First-principles data

Q: What does PBEsol give for CuPt-ordered In0.5Ga0.5P (under 1.5 GPa pressure)?
A: The calculated energy gap is 0.75 eV.
As measured, In0.5Ga0.5P (CuPt-ordered, R3m) at ambient pressure has a band gap of 1.85 eV (298 K, ordered alloy, smallest gap observed).

Q: What does LDA give for lutetium orthotantalate (#115) (under 3 GPa pressure)?
A: The calculated energy gap is 1.96 eV.

Q: What does LDA (VWN) give for alpha-zirconium nitride iodide (#59)?
A: The calculated energy gap is 1.13 eV.

Task: estimate the HSE06 result for ScSi2TaO8 (#119) (+2% [001] uniaxial strain, lateral dimensions fixed).
Answer: calculated energy gap 5.05 eV